First-principles data

[HSE06 ΔSCF on r²SCAN+rVV10 geometries] monoclinic ZrO2(-111) hydroxylated to 4.5 bridged OH groups/nm², C atom (in C7H10NZr; bonded to H, 2 C and Zr; one of 5 alike) of the adsorbed product of the step O-Zr(C5H5)(NMe2)2* → O-Zr(C5H5)(NMeCH2)* + HNMe2 (earlier: ZrCp(NMe2)3 binds at O-H and loses NMe2 as HNMe2), adsorbed at an areal density of 0.75/nm² (remark: not checked against measurements; the product may have lower forms): C 1s BE shift referenced to C bonded to H, 2 C and Zr in gas-phase ZrCp(NMe2)3 = -0.56 eV
[DD-r²SCAN] rutile GeO2, Sc_Ge, lowest-energy structure taken separately for each charge (remark: not checked against measurements): lowest principal elastic dipole moment at charge -1 and E_F = E_v (positive sign: defect expands the lattice) = 9.7 eV, intermediate principal value of the force dipole tensor (elastic dipole, positive for dilation of the crystal) in the -1 charge state, E_F at the valence band top = 19.5 eV, largest principal value of the elastic dipole tensor in charge state -1 with the Fermi level at the VBM (positive for lattice expansion) = 19.9 eV